r²SCAN+rVV10 gives an N atom (bonded to H, C and Si) of intact adsorbed SiH2(NHtBu)2 on clean (100) surface of silicon with p(2×2) ordering of buckled dimers (coverage 0.42 per nm²) (remark: at best metastable, as a reacted form is lower) a N-H bond distance of 1.02 Å, a N-C bond distance of 1.48 Å, a N-Si bond distance of 1.69 Å and a z − z(top heavy atom of the adsorbate-free surface) of 1.9 Å.
r²SCAN with semicore states gives a Zn atom (bonded to 5 O at 1.91 to 2.23 Å) in a-Ga-Zn-O (cation ratio Ga:Zn = 5:1) (defect-free, quenched sample 7) (remark: such values missed their lab check; a learned potential made the glass) a ⁶⁷Zn NQCC (C_Q) of 37.6 MHz.
rev-vdW-DF2 gives SiH$_{3}$OCH(CH$_{3}$)$_{2}$ on the Si/Ti-terminated C54 TiSi$_{2}$(131) surface (a < b < c setting) (remark: this method missed its lab check; some starts fell apart, so it may be short-lived) an E$_{ads}$ (negative if bound) of -1.92 eV and a formation energy ΔE$_{f}$ with respect to gaseous CH$_{4}$, H$_{2}$O, SiH$_{4}$ and H$_{2}$ of -0.48 eV.
HSE06 (relaxed in HSE06) gives missing oxygen atom in amorphous In-W oxide with an In-to-W atomic ratio of 5:1 (mean over sites) (remark: a learned potential made the glass; probably too shallow; leaves out levels buried in the valence band, so may be too shallow) an occupied defect Kohn–Sham eigenvalue relative to the CBM, charge 0 of -1.66 eV.
optB88-vdW//rev-vdW-DF2 gives HCOOH on (111)-oriented rhodium with a preadsorbed MeCp density of 1.9 × 10¹⁴ cm⁻² (1.57 nm² cell) (remark: the same calculation in rev-vdW-DF2 missed its lab check on clean surfaces; an adsorbed state may be short-lived; the clean surface's cell may differ in width) an adsorption energy penalty vs. the clean surface (positive = weaker binding) of 0.08 eV.
HSE06 ΔSCF on r²SCAN+rVV10 geometries predicts that a Cl atom (in Cl3Ge; bonded to Ge) of reacted GeCl4 (split into Cl3Ge (on Hf and O) and Cl (on Hf)) on clean m-HfO$_{2}$($\bar{1}$11) (coverage 0.76 per nm²) (remark: its lab check passed, but had no case like this; other products may be lower) has a Cl 2p3/2 binding energy (referenced to the vacuum level of the adsorbate-free surface, calibrated to one measured line) of 205.71 eV.
RPBE//rev-vdW-DF2 gives H* release from Mo((CH$_{3}$)$_{3}$CN)2(N(CH$_{3}$)$_{2}$)2* to form Mo((CH$_{3}$)$_{3}$CN)2(CH$_{3}$NCH$_{2}$)(N(CH$_{3}$)$_{2}$)* on Mo(110) bearing a coadsorbed B layer of 24.0 atoms per nm² (1.75 nm² cell) (remark: this method puts whole depositions too far uphill; the search may have missed a lower arrangement of the layer; the products may have a lower form, or attract) an energy of reaction with all species adsorbed separately of 0.25 eV.
optB88-vdW//rev-vdW-DF2 gives N(CH$_{3}$)$_{3}$(ads) → CH$_{3}$N(CH$_{2}$)CH$_{3}$(ads) + H(ads) on Al/Cu-terminated η2-CuAl(001) in the b < c < a axis setting (remark: the same calculation in rev-vdW-DF2 missed its lab check) an activation barrier relative to the adsorbed reactant of 1.54 eV and an E$_{TS}$ relative to the gas-phase reactant of 0.22 eV.
HSE06 hybrid DFT predicts that $\mathrm{Os_{Al}}$ in sapphire (Al$_{2}$O$_{3}$) (in its lowest form at each charge) (remark: not checked against measurements) has a (0/-1) defect level above the top of the valence band of 4.94 eV, a linear pressure coefficient of ε(0/-1) − E$_{VBM}$ of 9 meV/GPa and a d[E$_{C}$ − ε(0/-1)]/dP of 42 meV/GPa.
a collision-limit estimate on ωB97M-V//PBE0-D3(BJ) with Lindemann falloff predicts that the gas-phase reaction CH3CH2NCH2 → C2H5 + CH2N (remark: not checked against measurements) has a log10 of an upper bound on the rate constant in s⁻¹ at 300 °C, in 100 Pa of N$_{2}$ of -8.7.
PBEsol ΔSCF on r²SCAN+rVV10 geometries gives an N atom (bonded to 2 H and C, and to Zr of the surface; donating an H bond to O) of intact adsorbed (3-aminopropyl)triethoxysilane on surface-hydroxylated m-ZrO$_{2}$($\bar{1}$11) (4.5 OH_br/nm²) (coverage 0.75 per nm²) (remark: not checked against measurements; a bond of the surface opens) a core-level N 1s binding-energy shift (relative to N bonded to 2 H and C in gaseous APTES) of -0.57 eV.
r²SCAN+rVV10 gives a (100) slab in vacuum with 8 cation layers cleaved from bulk rock-salt GaN (space group Fm-3m) (2×2 cell, with 2 HF taken up on each face per 36 Å² cell) (remark: not checked against measurements; the film left that phase as it relaxed, and what it became depends on the search) a cation layer 1–2 spacing (surface layer = 1, avg. of both sides) of 2.742 Å, a cation layer 2–3 spacing (surface layer = 1, avg. of both sides) of 2.710 Å, a cation layer 3–4 spacing (surface layer = 1, avg. of both sides) of 2.703 Å and a cation layer 4–5 spacing (surface layer = 1, avg. of both sides) of 2.703 Å.
PBEsol ΔSCF on r²SCAN+rVV10 geometries predicts that a surface Ga atom (bonded to 3 O, and to Cl of the adsorbate; 0.1 Å below the adsorbate-free surface's top heavy atom; one of 4 alike) beside reacted SiCl4 (split into Cl2Si (on O) and 2 × Cl (on Ga)) on bare β-Ga2O3(010) (coverage 0.73 per nm²) (remark: its lab check passed, but had no case like this; the surface is metastable, as it has a lower form; other products may be lower) has a binding energy offset of the gallium 2p3/2 photoemission peak from the substrate's own peak of 0.42 eV.
ωB97M-V//ωB97X-D3(BJ) predicts that gaseous Hf(NMe2)3(OAc) (name: (acetato)tris(dimethylamido)hafnium) (remark: not checked against measurements) has an ionization energy without geometry relaxation of 7.62 eV and an adiabatic ionisation potential (AIP) of 6.82 eV.
transition-state theory on rev-vdW-DF2//r²SCAN+rVV10 predicts that the reaction O-H* + SnBr4 → O-SnBr3* + HBr (first ligand exchange) on hydroxylated bixbyite In2O3(111), with 3.4 bridging OH per nm² (1.78 nm² cell) (remark: r2SCAN+rVV10 missed its lab check on barriers; a lower path may exist; the products lie above the transition state; the saddle may be that of another motion) has a lg(r/s⁻¹) per free surface site, gas → TS, 1 Torr, 300 °C of 2.2, a lg(r/s⁻¹) per free surface site, gas → TS, 1 Torr, 400 °C of 2.0, a base-10 logarithm of the rate constant (s⁻¹) at 100 °C, with an intermediate as the initial state of -7.6, a base-10 logarithm of the rate constant (s⁻¹) at 200 °C, with an intermediate as the initial state of -3.2, a base-10 logarithm of the rate constant (s⁻¹) at 300 °C, with an intermediate as the initial state of -0.3 and a base-10 logarithm of the rate constant (s⁻¹) at 400 °C, with an intermediate as the initial state of 1.8.
HSE06 hybrid DFT predicts that $\mathrm{C_{O}}$ in ordered Hf$_{0.5}$Zr$_{0.5}$O$_{2}$ in Pc (on the O site with 1 Hf + 2 Zr neighbours at a mean 2.11 Å, net spin 0 μB at charge 0 and 1 μB at charge -1, in a metastable form at charge -1) (remark: one charge is never the lowest (negative U); a lower electronic state was found; one vibration describes it poorly; from an extrapolated curve; such values missed their lab check) has a Huang–Rhys factor in charge state -1, starting from the geometry of charge state 0 of 83.